Calculated properties

crystal  case  theory  remark  energy of the +1/0 charge transition level above the valence-band maximum of silicon [eV]
silicon dangling bond back-bonded to three silicon atoms near the interface of SiO2 with Si(001) (model #3)  located in Si, interface 2 at a distance of 0.9 Å  TASK  one site in one model; one charge is only metastable; the same calculation in HSE06 failed its lab check  -0.42